| formula | symmetry | case | theory | remark | result |
|---|---|---|---|---|---|
| trigonal Hf$_{4}$ZrS$_{8}$Te$_{2}$ | P3m1, #156 | - | HSE06+D3(BJ) | - | density of states within about 0.4 eV of the Fermi level 0.171 states/eV per atom |
| monoclinic Nb$_{3}$B$_{4}$ | C2/m, #12 | In$_\text{Nb}$ defect (7-fold site), 1 of 15 replaced | DFT-HSE06 | - | substitution energy 4.27 eV |
| tetragonal VNi$_{2}$Al$_{3}$ | P4/mmm, #123 | Va$_\text{Al}$ (q = 0) defect (14-fold site), 24 atoms per supercell, pure elements as reference | DFT-r2SCAN | - | formation energy 2.86 eV |
| InAlSe$_{3}$ | - | v$_\text{Se}$ (q = 0) defect (next to 1 Al) in a sheet, 45-atom simulation cell | MS1 | doubtful | electron affinity 4.39 eV |
| Li2UN2 | P-3m1 | (10-11) surface, 10.5 Å film | DFT-r2SCAN | - | computed band gap 0.00 eV |
| triclinic Sr$_{2}$B$_{2}$S$_{5}$ | P1, #1 | v$_\text{Sr}$ (q = 0) defect (10-fold site), 36 atoms per supercell, pure elements as reference | vdW-DF2 | doubtful: it includes the strain energy of another functional's geometry | formation energy 7.37 eV |
| monoclinic TiSn$_{3}$S$_{2}$Se$_{6}$ | Cm, #8 | sheet, 1L nanosheet | DFT (LDA) | doubtful: it includes the strain energy of another functional's geometry | formation energy -0.50 eV/atom |
| Pt5NiCu6 | Immm | neutral Ni-on-Pt antisite (site 1 of 3), 36-atom cell, from the pure elements | DFT-PBEsol | - | formation energy 0.27 eV |